We ran GGA-PBEsol on Ge1 O2 (space group I4/m) and found that its E_f is -1.7 eV per atom. In the lab, Ge1 O2 (hexagonal, P3121) shows a formation enthalpy of -557.82 kJ/mol (298 K).

We ran SevenNet-l3i5 (machine-learned potential) on As3 Bi1 Si1 Sn1 Zn2 (space group P1) and found that its E_f is -0.1 eV per atom.

We ran SCAN on As2 Cd1 (space group I4₁22) and found that its E_f is -0.1 eV per atom. Experiment gives it a formation enthalpy of -17.6 kJ/mol (298.15 K).

We ran r2SCAN-L on Ag1 Cu1 (space group Pmmn) and found that its E_f is 0.1 eV per atom.

We ran r²SCAN on Al1 In1 Sr1 Te4 (space group P4/nbm) and found that its E_f is -1.0 eV per atom.

We ran HSE on Al3 Gd1 Sn1 (space group I4mm) and found that its E_f is -0.2 eV per atom.

When C2 O2 Rb1 S4 Sc1 (space group P1̄) is calculated with r²SCAN, the E_f is -1.1 eV per atom.

We ran HSE on Au5InSb (space group P4/mmm) and found that its E_f is 0.0 eV per atom.

When In1 O4 P1 (space group I4₁/amd) is calculated with GGA-PBEsol, the E_f is -2.1 eV per atom.

We ran GAM on In6PAs3Sb2 (space group P3m1) and found that its E_f is 0.0 eV per atom.

We ran r²SCAN on I1 Li1 Mg1 Se1 (space group R3m) and found that its E_f is -1.4 eV per atom.

We ran PET-OMat-S (machine-learned potential) on Zr2AuP (space group Amm2) and found that its E_f is -0.9 eV per atom.

We ran GGA-PBEsol on Sc2NbZn (space group P4/mmm) and found that its E_f is -0.1 eV per atom.

We ran optPBE-vdW on O4 Sc4 Si1 Sn1 (space group Cmmm) and found that its E_f is -2.5 eV per atom.

We ran r2SCAN+SOC on Hf2 N1 Zr1 (space group Immm) and found that its E_f is -1.0 eV per atom.

When Ba1 Pt2 Zn2 (space group I4/mmm) is calculated with GGA-PBEsol, the E_f is -0.6 eV per atom.